First-principles data

C6H5N3 (space group P21/m) by r²SCAN+rVV10 → CBM effective mass 6.80 m_0
VSb(PO4)2 (space group P21/m) by r²SCAN+U → CBM effective mass 5.10 m_0